{"formula": "palladium nickel fluoride PdNiF₆", "sg": "#148", "case": "(101̄0) face, 4.3 Å film", "xc": "DFT-PBEsol", "largest spin moment on one atom [μB]": 1.891}